DFT results

1. Y3ScAg4 (space group Im-3m): DFT-LDA (remark: doubtful: it includes the strain energy of another functional's geometry) E_mix (ref. YAg and ScAg, both Pm-3m) 18.34 meV per atom
2. YScAg2 (space group P4/mmm): PET-OMAD-S (machine-learned potential) E_mix (ref. YAg and ScAg, both Pm-3m) 24.88 meV per atom